Calculated properties

| Compound | Space group | System | Functional | Remark | Result |
|---|---|---|---|---|---|
| cubic Sc₂O₃ | Ia3̄, no. 206 | F(O), net spin moment: 0 μB for charge +1, 1 μB for charge 0 | DFT (r2SCAN) | this method missed its lab check | transition level above valence band (+1/0) 4.42 eV; transition level below conduction band (+1/0) 0.02 eV |
| hexagonal La₂O₃ | - | K(La) | hybrid DFT (HSE06) | r2SCAN misplaces the host's 4f levels; the host's gap may be too narrow | transition level above valence band (0/-2) 1.17 eV; transition level below conduction band (0/-2) 4.07 eV |
| rutile MgF₂ | P4₂/mnm, no. 136 | Feᵢ | hybrid DFT (HSE06) | a lower state may be missing; less sure for a partly filled d or f shell; the host's gap may be too narrow; the guest may have taken a host atom's site; this method missed its lab check | transition level above valence band (+1/-1) 8.19 eV; transition level below conduction band (+1/-1) 1.28 eV |
| antimonselite (Sb₂Se₃) | - | Pdᵢ | G₀W₀@r²SCAN + r²SCAN+rVV10 relaxation energies | a lower state may be missing; less sure for a partly filled d or f shell; a charge may not be stable; not converged with the cell's size; not checked against measurements | transition level above valence band (+4/+2) 0.20 eV |
| S-site In in free-standing 1T-SnS₂ single layer | - | - | r²SCAN+rVV10 | the same atoms are lower as another defect; such values missed their lab check | transition level above valence band (+1/0) 1.38 eV; transition level below conduction band (+1/0) 0.57 eV; transition level relative to the vacuum level (+1/0) -5.73 eV; transition level above valence band (0/-1) 1.87 eV; transition level below conduction band (0/-1) 0.08 eV; transition level relative to the vacuum level (0/-1) -5.24 eV |
| single interstitial Ga atom in a-HfO₂ | - | ground-state site in each structural model, averaged over models | r²SCAN+rVV10 on r²SCAN geometries | not checked against measurements; a learned potential made the glass | transition level above valence band (+3/+1) 2.81 eV |
| wurtzite GaN | - | Nᵢ-Fe(Ga) complex, net spin moment: 4 μB for charge +2, 3 μB for charge +1 | HISS | may be a broken-symmetry spin state; this method missed its lab check | transition level above valence band (+2/+1) 0.54 eV; transition level below conduction band (+2/+1) 3.52 eV |
| monoclinic HfO₂ | P2₁/c, no. 14 | Cuᵢ-Sc(Hf) complex, ground-state structure at each charge state q | DD-r²SCAN | not checked against measurements | transition level above valence band (+2/+1) 1.19 eV; pressure coefficient of the transition level's height above the valence band (+2/+1) 1 meV/GPa; pressure coefficient of the transition level's depth below the conduction band (+2/+1) 7 meV/GPa |
| 4H-SiC | P6₃mc, no. 186 | Sc(Si)-Al(Si) complex, ground-state structure at each charge state q | DD-r²SCAN | the spin is unsure; not checked against measurements | transition level above valence band (0/-1) 0.51 eV; pressure coefficient of the transition level's height above the valence band (0/-1) 3 meV/GPa; pressure coefficient of the transition level's depth below the conduction band (0/-1) 0 meV/GPa |
| tetragonal ordered AlSb₀.₅As₀.₅ | P4̄m2, no. 115 | Liᵢ, alloy with ordered site occupancies | r²SCAN+rVV10 with HSE06 band edges + a hydrogenic model with r²SCAN's band mass | a lower state may be missing; spin-orbit coupling matters here, and is left out | transition level above valence band (+1/0) 1.31 eV; transition level below conduction band (+1/0) 0.02 eV |
| wurtzite AlN | P6₃mc, no. 186 | v(N)-Si(Al) complex, net spin moment: 0 μB for charge -2, 1 μB for charge -3 | DD-r²SCAN | one charge is never the lowest (negative U) | transition level above valence band (-2/-3) 5.48 eV; transition level below conduction band (-2/-3) 1.17 eV |
| ferroelectric LiTaO3 | R3c | vanadium (V, which isn't a vacancy) on Ta's site | hybrid DFT (HSE06) | a less sure level; less sure for a partly filled d or f shell; a charge may not be stable; the carriers may be the host's own; the host's gap is unsure; this method missed its lab check | transition level above valence band (+4/+3) 1.05 eV; transition level below conduction band (+4/+3) 4.38 eV; transition level above valence band (+3/+2) 1.25 eV; transition level below conduction band (+3/+2) 4.17 eV |
| rutile GeO2 | P42/mnm | Mn on Ge's site | DD-RSH-CAM | less sure for a partly filled d or f shell; the host's gap may be too wide; this method missed its lab check | transition level above valence band (+1/0) 0.83 eV; transition level below conduction band (+1/0) 4.37 eV; transition level above valence band (0/-1) 2.53 eV; transition level below conduction band (0/-1) 2.66 eV |
| extra Ir atom in amorphous sp²-bonded BN | - | ground-state site in each structural model, averaged over models | PBEsol on r²SCAN geometries | not checked against measurements; the glass is a bond-switching model; the guest binds to a flaw of the glass in some cells | transition level above valence band (+1/0) 0.51 eV; transition level above valence band (0/-1) 0.91 eV |
| clausthalite (PbSe) | - | H(Se) | r²SCAN+rVV10 with HSE06 band edges + a hydrogenic model with r²SCAN's band mass | spin-orbit coupling matters here, and is left out; this method missed its lab check | transition level above valence band (+1/0) 0.72 eV; transition level below conduction band (+1/0) 0.00 eV |
| diamond cubic Si | - | Cᵢ-Ge(Si) complex, net spin moment: 0 μB for charge 0, 1 μB for charge -1 | DFT (r2SCAN) | this method missed its lab check | transition level above valence band (0/-1) 0.72 eV; transition level below conduction band (0/-1) 0.06 eV |